Computed values

bare Ru(0001), band of the bend of SiH bonded to three Ru (mixed with the wag of H bonded to Ru and Si; antisymmetric stretch of H bonded to Ru and Si; the 3rd highest in wavenumber of 3 such; one mode per cell) at the reacting site before the step Cl* + SiH3* → SiH3Cl (earlier: SiH3Cl dissociates at its bond to Cl), 1.0 nm² cell; GGA-PBEsol (remark: not checked against measurements); out-of-plane IR intensity per cell 1.0 km/mol
α-cristobalite SiO2(101) slab bearing 4.9 single silanols (≡Si-OH) per square nanometer of surface, band of the Si-O stretch of OH bonded to Si (mixed with the bend of OH bonded to Si; motion of the slab's own bonds; the lower in wavenumber of 2 such; 2 modes per cell) at the reacting site after the step O-Ru(C5H5)* + H2O + H2O → O-Ru(OH)* + CpH + H2O (earlier: RuCp2 binds at O-H and loses Cp as CpH), cell area 1.6 nm²; rev-vdW-DF2 (remark: such values missed their lab check in r2SCAN+rVV10; the product may have lower forms); harmonic band position averaged over modes with intensities as weights 861 cm^-1